First-principles data

MoN₄₈Sc₁₅W₁₆ in P1 / r2SCAN / atomic volume 11.6 Å³ per atom